Crystal  Case  Method  Remark  Result
the reaction Si3H8* → SiH3SiH2SiH2* + H* on Si-terminated tetragonal MoSi2(112) precovered with 6.5 Br per nm²  1.24 nm² cell  optB88-vdW//rev-vdW-DF2  the same calculation in rev-vdW-DF2 missed its lab check on clean surfaces' barriers; the surface itself rearranges; the layer rearranges into a higher form than its reference, and a lower one may exist; the layer has a lower arrangement that the search missed  reverse Ea relative to isolated adsorbed products 1.10 eV
t-phase HfO2 (space group P42/nmc) with 3.12 cation% Ba and 3.12 cation% Mo  σ = 0, single SQS configuration, Hf30BaMoO64  HSE06 on r²SCAN+rVV10 geometries  the same calculation in r2SCAN+rVV10 missed its lab check  ΔE relative to the polar Pca2_1 phase 27.7 meV per formula unit